Simulation summary

We ran DFT-r2SCAN on N on O's site in amorphous InGaZnO4 (at an O site originally bonded to Zn at 1.91 Å, In at 2.09 Å, In at 2.18 Å, In at 2.27 Å) (remark: a learned potential made the glass; not checked against measurements, and a related check on crystals missed; a single hole may be bound too weakly; one site in one model) and found that its transition level below conduction band (0/-1) is 0.86 eV and its transition level above valence band (0/-1) is 0.69 eV.
When O_i defect in amorphous In-Ga oxide, cation ratio In:Ga = 1:2 (O_a–O_b peroxo species when q = 0, r(O_a–Ga) = 2.00 Å, r(O_a–In) = 2.27 Å, r(O_b–Ga) = 1.91, 2.02 Å) is calculated with DD-PBE0 (remark: a learned potential made the glass; not checked against measurements, and a related check on crystals missed; one site in one model), the transition level below conduction band (0/-2) is 1.61 eV and the transition level above valence band (0/-2) is 2.45 eV.
We ran r2SCAN+rVV10 on free-standing h-BN monolayer with an Y adatom (remark: the conduction band edge is a weakly bound state; such values missed their lab check) and found that its transition level below conduction band (+2/+1) is 6.32 eV and its transition level below conduction band (+1/0) is 3.09 eV.
When a-In-Ga-Zn-O (In:Ga:Zn = 2:3:1) containing an H_i defect (N = 174 atoms, sample 7) is calculated with DFT-HSE06 (remark: a learned potential made the glass; not checked against measurements; the RPA puts such levels lower in energy), the transition level below conduction band (+1/-1, between each charge's most stable site, counting only the hydride at -1) is -0.79 eV and the transition level below conduction band (+1/-1, between each charge's most stable site) is -0.70 eV.